Calculated properties

compound; case; theory; remark; result
bare α-Al2O3(0001); reaction SiH(NMe2)3 → SiH(NMe2)2* + NMe2* (dissociative adsorption), 1.37 nm² cell; r²SCAN+rVV10; charges from the smooth valence density; Q_Bader (gas-derived atoms, transition state) -0.02 e
clean monoclinic HfO2(-111); reaction SiMe3(NHSiMe3) → SiMe3* + NHSiMe3* (dissociative adsorption), cell area 1.31 nm²; r²SCAN+rVV10; charges from the smooth valence density; "Q_Bader (gas-derived atoms, transition state) 0.15 e; Bader charge summed over the atoms from the gas phase, adsorbed products 0.17 e"